1. cleavage of one Cl atom from adsorbed SiBrCl to form SiBr* and Cl* on the Sc/Si termination of ScSi(010) (axes chosen so that c < a < b): harmonic transition-state theory on optB88-vdW//rev-vdW-DF2 (remark: the same calculation in rev-vdW-DF2 missed its lab check on barriers; the barrier may be far too high, as the path may not begin at the reactant's lowest pose; the saddle is mainly another motion than the bond's breaking) log10 k_f(200 °C) in s⁻¹ 5.7, log10 k_f(300 °C) in s⁻¹ 6.9, log10 k_f(400 °C) in s⁻¹ 7.7
2. the reaction HfBr3* → HfBr2* + Br* on Si-terminated HfSi(210) (axes b < c < a): harmonic transition-state theory on optB88-vdW//rev-vdW-DF2 (remark: the same calculation in rev-vdW-DF2 missed its lab check on barriers; the saddle has no imaginary mode on a rigid slab) log10 k_f(200 °C) in s⁻¹ 5.8, log10 k_f(300 °C) in s⁻¹ 6.9, log10 k_f(400 °C) in s⁻¹ 7.8, log10 of the reverse rate coefficient in s⁻¹ per surface site at 300 °C, for unit coverages of the reacting species 11.2
3. Ir(CH₂CHCH₂)₃(a) → Ir(CH₂CHCH₂)₂(a) + CH₂CHCH₂(a) on Ir(111) precovered with 5.6 × 10¹⁴ NH/cm², 1.61 nm² cell: harmonic transition-state theory on optB88-vdW//rev-vdW-DF2 (remark: the same calculation in rev-vdW-DF2 missed its lab check on clean surfaces' barriers; the layer has a lower arrangement that the search missed; the search may have missed a lower arrangement of the layer; no saddle, and the path may rise further; may be too fast, as any rise to the separated fragments isn't counted) log10 k_f(200 °C) in s⁻¹ 3.8, log10 k_f(300 °C) in s⁻¹ 5.2, log10 k_f(400 °C) in s⁻¹ 6.2
4. the reaction AlH(N(CH3)2)* → AlH* + N(CH3)2* on Al-terminated D023-ZrAl3(110): harmonic transition-state theory on rev-vdW-DF2 (remark: this method missed its lab check on barriers) log10 k_f(200 °C) in s⁻¹ 5.5, log10 k_f(300 °C) in s⁻¹ 7.0, log10 k_f(400 °C) in s⁻¹ 8.0, log10 of the reverse rate coefficient in s⁻¹ per surface site at 300 °C, for unit coverages of the reacting species 6.3
5. RhCl(PF₃)₂* + Al* → Rh(PF₃)₂* + AlCl* on Rh(111) predosed to 11.4 Al per nm², 1.57 nm² cell: harmonic transition-state theory on r²SCAN+rVV10//rev-vdW-DF2 (remark: the same calculation in rev-vdW-DF2 missed its lab check on clean surfaces' barriers; the surface itself rearranges; the layer rearranges into a lower form than its reference; an adsorbed state may be short-lived; it may split as it lands; the layer has a lower arrangement that the search missed; the layer rearranges into a higher form than its reference, and a lower one may exist; the search may have missed a lower arrangement of the layer; no saddle, as the path falls straight to the products; the slab's lower magnetic state isn't used; may be too fast, as any rise to the separated fragments isn't counted) log10 of the forward rate constant in s⁻¹ at 200 °C, per site at unit coverages 10.4, log10 of the forward rate constant in s⁻¹ at 300 °C, per site at unit coverages 10.7, log10 of the forward rate constant in s⁻¹ at 400 °C, per site at unit coverages 11.0
6. Ru(PF₃)₅(a) → Ru(PF₃)₄(a) + PF₃(a) on Ru(0001) precovered with 5.7 × 10¹⁴ NH/cm², 1.59 nm² cell: harmonic transition-state theory on rev-vdW-DF2 (remark: this method missed its lab check on clean surfaces' barriers; only an estimate, as no saddle converged; may be too fast, as any rise to the separated fragments isn't counted) log10 k_f(200 °C) in s⁻¹ 3.2, log10 k_f(300 °C) in s⁻¹ 5.1, log10 k_f(400 °C) in s⁻¹ 6.4, log10 of the unblocked reaction probability per gas-surface encounter at 300 °C (no blocking by the layer) -8.1
7. surface reaction SiH₂I₂* → SiHI₂* + H* over IrSi(011), Si-terminated, axes b < a < c, with a preadsorbed Ir density of 19.1 per nm², 1.57 nm² cell: harmonic transition-state theory on optB88-vdW//rev-vdW-DF2 (remark: the same calculation in rev-vdW-DF2 missed its lab check on clean surfaces' barriers; it may split as it lands; the saddle has no imaginary mode on a rigid slab; the surface itself rearranges) log10 k_f(200 °C) in s⁻¹ 10.1, log10 k_f(300 °C) in s⁻¹ 10.5, log10 k_f(400 °C) in s⁻¹ 10.8
8. reaction Hf(HN(CH3)2)(N(CH3)2)3(NH2)* → Hf(N(CH3)2)3(NH2)* + HN(CH3)2* on Hf/N-terminated HfN(100): harmonic transition-state theory on optB88-vdW//rev-vdW-DF2 (remark: the same calculation in rev-vdW-DF2 missed its lab check on barriers) log10 k_f(200 °C) in s⁻¹ 5.5, log10 k_f(300 °C) in s⁻¹ 6.8, log10 k_f(400 °C) in s⁻¹ 7.8, log10 of the reverse rate coefficient in s⁻¹ per surface site at 300 °C, for unit coverages of the reacting species -0.8
9. cleavage of adsorbed HCHO to adsorbed HCO plus adsorbed H on Mo(110) precovered to 1.1 PhMe per nm², 1.75 nm² cell: harmonic transition-state theory on r²SCAN+rVV10//rev-vdW-DF2 (remark: the same calculation in rev-vdW-DF2 missed its lab check on clean surfaces' barriers) log10 k_f(200 °C) in s⁻¹ 9.8, log10 k_f(300 °C) in s⁻¹ 10.4, log10 k_f(400 °C) in s⁻¹ 10.8, log10 of the reverse rate coefficient in s⁻¹ per surface site at 300 °C, for unit coverages of the reacting species 4.9
10. the reaction CoCp2* → Co(cyclo[CCHCHCHCH])(Cp)* + H* on Co/Si-terminated CoSi(100) precovered with 2.6 N(CH3)2 per nm², 1.56 nm² cell: harmonic transition-state theory on rev-vdW-DF2 (remark: this method missed its lab check on clean surfaces' barriers; may be too fast, as any rise to the separated fragments isn't counted) log10 k_f(200 °C) in s⁻¹ 10.0, log10 k_f(300 °C) in s⁻¹ 10.5, log10 k_f(400 °C) in s⁻¹ 10.8
11. reaction Mo(N(CH3)2)4* → Mo(N(CH3)2)3* + N(CH3)2* on Si-terminated tetragonal MoSi2(112) precovered with 4.8 I per nm², 1.65 nm² cell: harmonic transition-state theory on RPBE//rev-vdW-DF2 (remark: includes a transfer of charge that depends on the cell, and is probably overstated; the surface itself rearranges; the layer rearranges into a higher form than its reference, and a lower one may exist; only an estimate, as no saddle converged; may be too fast, as any rise to the separated fragments isn't counted) log10 k_f(200 °C) in s⁻¹ -23.7, log10 k_f(300 °C) in s⁻¹ -17.8, log10 k_f(400 °C) in s⁻¹ -13.6
12. the reaction SiCl4* → SiCl3* + Cl* on Ni/Si-terminated NiSi(111) precovered with 1.7 CH2CHCH2 per nm², 1.16 nm² cell: harmonic transition-state theory on r²SCAN+rVV10//rev-vdW-DF2 (remark: the same calculation in rev-vdW-DF2 missed its lab check on clean surfaces' barriers; DFT didn't follow the whole path; may be too fast, as any rise to the separated fragments isn't counted) log10 k_f(200 °C) in s⁻¹ 6.7, log10 k_f(300 °C) in s⁻¹ 7.7, log10 k_f(400 °C) in s⁻¹ 8.4, log10 of the unblocked reaction probability per gas-surface encounter at 300 °C (no blocking by the layer) -4.1
13. reaction Al(N(CH3)2)Cl2* → AlCl2* + N(CH3)2* on Al/Cu-terminated θ-CuAl2(101): harmonic transition-state theory on optB88-vdW//rev-vdW-DF2 (remark: the same calculation in rev-vdW-DF2 missed its lab check on barriers) log10 k_f(200 °C) in s⁻¹ 6.8, log10 k_f(300 °C) in s⁻¹ 7.9, log10 k_f(400 °C) in s⁻¹ 8.8, log10 of the reverse rate coefficient in s⁻¹ per surface site at 300 °C, for unit coverages of the reacting species 11.9, log10 of the reactive sticking coefficient at 300 °C 0.0
14. the reaction Ru(dmbd)(CO)3* → Ru(CH3C(CH2)C(CH2)CH2)(CO)3* + H* on Al-terminated RuAl(100) precovered with 16.1 H per nm², 1.61 nm² cell, dmbd: 2,3-dimethylbutadiene: harmonic transition-state theory on RPBE//rev-vdW-DF2 (remark: may be too fast, as any rise to the separated fragments isn't counted) log10 k_f(200 °C) in s⁻¹ 4.5, log10 k_f(300 °C) in s⁻¹ 5.9, log10 k_f(400 °C) in s⁻¹ 6.9, log10 of the unblocked reaction probability per gas-surface encounter at 300 °C (no blocking by the layer) -12.7
15. the reaction SiCl2F* → SiClF* + Cl* on Si/Ti-terminated C54-TiSi2(131) (axes a < b < c): harmonic transition-state theory on RPBE//rev-vdW-DF2 log10 k_f(200 °C) in s⁻¹ 11.9, log10 k_f(300 °C) in s⁻¹ 12.0, log10 k_f(400 °C) in s⁻¹ 12.2, log10 of the reverse rate coefficient in s⁻¹ per surface site at 300 °C, for unit coverages of the reacting species 4.9
16. surface reaction AlH(CH₃)* → AlH* + CH₃* on η2 CuAl(001) (Al/Cu termination, b < c < a setting): harmonic transition-state theory on RPBE//rev-vdW-DF2 (remark: the barrier may be too low, as DFT didn't follow the whole path) log10 k_f(200 °C) in s⁻¹ 1.7, log10 k_f(300 °C) in s⁻¹ 3.6, log10 k_f(400 °C) in s⁻¹ 4.8, log10 of the reverse rate coefficient in s⁻¹ per surface site at 300 °C, for unit coverages of the reacting species 5.2